First-principles data

α-cristobalite SiO<sub>2</sub>(101) surface with 4.9 single silanol groups per nm², band of the skeletal bend at CH bonded to two C and Hf (mixed with the skeletal bend at C bonded to three C and Hf; Hf-C stretch of C bonded to three C and Hf; the 3rd highest in wavenumber of 3 such; 2 modes per cell) at the reacting site after the step O-H* + Hf(MeCp)2Me(OMe) → O-Hf(MeCp)2Me* + MeOH, 1.6 nm² supercell
functional: r2SCAN+rVV10
remark: not checked against measurements; the product may have lower forms
IR band intensity per simulation cell (electric field along the surface normal): 1.6 km/mol